Calculated properties

[r²SCAN+rVV10] Mo(110)/La2Hf2O7(110) stack: shortest interfacial contact distance = 2.04 Å, potential step due to the interface dipole = 1.85 eV
[r²SCAN+rVV10 with HSE06 band edges] ZnSe2(100) covered by Cu2CdSiTe4(001): ΔE_v (Cu2CdSiTe4 relative to ZnSe2) = 0.33 eV, ΔE_c (Cu2CdSiTe4 relative to ZnSe2) = -0.19 eV